DFT results

formula  space group  functional  shear modulus (Hill average) [GPa]  Young's modulus (Hill average) [GPa]  elastic constant C11 [GPa]  elastic constant C12 [GPa]  elastic constant C13 [GPa]  elastic constant C33 [GPa]
NbRu3O8  R-3  MACE-MPA-0 (machine-learned potential)  83.03  225.3  391.9  174.8  238.3  282.3